DFT results

r2SCAN+rVV10 gives Sc₂BC₂ [I4/mmm, #139] a ΔHf of -0.7 eV per atom.

the study of a defect in HSE06 (with r2SCAN's lattice and size correction) predicts that ruthenium incorporated on the cadmium sublattice in Cd₂SnSiP₄ [I4̄, #82] has a depth of the defect donor level from the conduction band edge (HSE06 hybrid functional) of 1.48 eV, an acceptor transition level of the defect above the valence band maximum (HSE06) of 1.33 eV and a HSE06 ionization energy of the deepest defect level, measured from the nearer band edge of 0.64 eV.

r2SCAN gives 12R-Ba₄CeMn₃O₁₂ a magnetic moment per atom of 0.0 Bohr magnetons per atom.

r2SCAN+rVV10 gives ZrO2 [Pca21] a magnetic moment per atom of 0.0 Bohr magnetons per atom.

r2SCAN+rVV10 gives Cu2InBSe4 [I-4] a degree of elongation of the equilibrium particle shape of 1.23, a Wulff shape flatness of 1, a surface area fraction of the dominant form on the equilibrium crystal shape of 57 %, a Wulff-shape surface energy Σγ_hkl A_hkl/ΣA_hkl of 0.493 J/m2, a 5 nm particle formation energy of -0.255 eV per atom and a sphericity of the Wulff shape of 0.92.

r2SCAN+U gives Rb₂VO₃ [Cmcm, #63] (remark: the magnetic order is undecided) a largest local moment of 0.75 μ_B, a magnetisation μ0M of 0.11 T and an energy gain of the FM state over the most stable alternative spin configuration of 0.0 meV per magnetic atom.

r2SCAN predicts that NaPdH₂ [P4/mmm, #123] has a K0 of 58 GPa.

HSE06 gives BaAl2Sb2O7 [R32] a computed VBM–CBM gap of 4.4 eV.

r2SCAN gives monoclinic HfO2 [P21/c] (no spin) a density of 10.10 g cm⁻³ and a cohesive energy per atom of 7.82 eV per atom. When HfO2 (monoclinic, P21/c) is measured, the cohesive energy is 7.81 eV per atom (atomization enthalpy at 298 K, thermochemical cycle). When HfO2 (monoclinic, baddeleyite type, P21/c) is measured, the density is 10.108 g/cm³ (298 K, X-ray density).

r2SCAN+rVV10 gives a (0001) slab of 8H-SiC (remark: may be polar) a γ_surf of 4.5 J/m2. Measurements on SiC (phase not stated) find a mean surface energy of 2.8 J/m² (ceramic).

r2SCAN predicts that Sc₃VO [P4/mmm, #123] has a magnetic moment per atom of 0.0 Bohr magnetons per atom.

r2SCAN predicts that a (100) slab of AlHf₆N₃ [P2₁/m, #11] has a work function Φ of 3.8 eV.

HSE06 gives Ba₇B₄S₁₃ [C2/c, #15] a computed smallest direct gap of 3.41 eV and a computed fundamental gap including spin–orbit effects of 3.38 eV.

r2SCAN+D4 gives Ho₂Te₅ [Cmcm, #63] a degree of elongation of the equilibrium particle shape of 1.01, a Wulff shape flatness of 2.75, a surface area fraction of the dominant form on the equilibrium crystal shape of 57 %, a Wulff-shape surface energy Σγ_hkl A_hkl/ΣA_hkl of 0.29 J/m2, a 5 nm particle formation energy of -1.095 eV per atom and a sphericity of the Wulff shape of 0.77.

r2SCAN+rVV10 predicts that the (110) surface of MgHgCd2Se4 [I-42m] has a γ_surf of 0.5 J/m2.

PBEsol predicts that TaNb₂B₄ [Immm, #71] has a shear modulus G of 218 GPa and a Young's modulus of 526 GPa.

HSE06 predicts that Hf3SnO8 [P-1] has a computed VBM–CBM gap of 5.1 eV.

r2SCAN+rVV10 gives a (100) slab of cubic RuSe₂ an ionisation energy I at the semilocal level of 5.41 eV and a semi-local DFT electron affinity (EA) of 4.94 eV.

r2SCAN gives the (0001) surface of KPd3Hg2 [P6/mmm] an E_ads(H) from r2SCAN of -0.81 eV.

r2SCAN+rVV10 gives Sb₂Si₃O₉ [P6₃/m, #176] a K0 of 51 GPa.

r2SCAN+rVV10 predicts that the (12-1) surface of Ge4Te3S [P2/c] has a γ_surf of 0.3 J/m2.

PBEsol predicts that a (101̄) slab of Sr₃PbZr₄(AsO₄)₈ [C2, #5] has a γ_surf of 0.5 J/m2.

r2SCAN predicts that a (010) slab of coesite (SiO₂) has a γ_surf of 1.5 J/m2. Experimentally, SiO2 (phase not stated) has a mean surface energy of 0.287 J/m².

r2SCAN predicts that a (311) slab of TaZn₃ [Pm3̄m, #221] has a work function Φ of 4.1 eV.

r2SCAN predicts that Cu2ZnSiSe4 [Pmn21] has a volume per atom of 21 Å^3/atom.

PBEsol gives a neutral vacant palladium site in CaPd₂Ag [I4/mmm, #139] (Pd-rich) a formation enthalpy of 0.9 eV.

r2SCAN predicts that Nb₂S₃ [P2₁/m, #11] (remark: the magnetic order is undecided) has a magnetic moment per atom of 0.0 Bohr magnetons per atom.

r2SCAN+D4 gives SbTeSe [C2/m, #12] a density of 5.90 g cm⁻³ and an E_compound − E_competing phases of 48 meV/atom.

r2SCAN+U predicts that KCrO₂ [R3̄m, #166] has a ΔHf of -2.1 eV per atom.

r2SCAN predicts that Hf₂AgCd [P4mm, #99] has a magnetic moment per atom of 0.0 Bohr magnetons per atom.

r2SCAN+U predicts that Fe₈TaO₄(PO₄)₇ [P1, #1] has a density of 2.76 g cm⁻³ and an E_compound − E_competing phases of 59 meV/atom.

r2SCAN gives B2 RhGa [Pm3̄m, #221] an rms group velocity of electrons at the Fermi energy of 7.08 10⁵ m/s, an a-axis plasma frequency of 5.32 eV, a plasma frequency along the b axis of 5.32 eV and an ωp (E ∥ c) of 5.32 eV.